Simulation summary

the gas-phase dissociative electron attachment e⁻ + SbCl3(PH3) → SbCl2(PH3)⁻ + Cl by r²SCAN-D4//ωB97X-D3(BJ) (remark: not checked against measurements) => thermochemical reaction threshold ΔE(0 K) 1.47 eV
the gas-phase dissociative ionization e⁻ + GeCl(NMe2) → GeCl⁺ + NMe2 + 2 e⁻ by ωB97M-V//ωB97X-D3(BJ) (remark: not checked against measurements) => thermochemical reaction threshold ΔE(0 K) 10.59 eV
the gas-phase ion-pair formation e⁻ + Hacnac → CH3NHC(CH)CH3⁺ (rearranged) + CH3CO⁻ + e⁻, parent molecule: 4-methylamino-3-penten-2-one by ωB97M-V//ωB97X-D3(BJ) (remark: not checked against measurements) => thermochemical reaction threshold ΔE(0 K) 8.79 eV
gas-phase dissociative ionization e⁻ + AlH(NMe2)2 → AlH(NMe2)⁺ + NMe2 + 2 e⁻ by CCSD(T)//ωB97X-D3(BJ) (remark: not checked against measurements) => thermochemical reaction threshold ΔE(0 K) 10.62 eV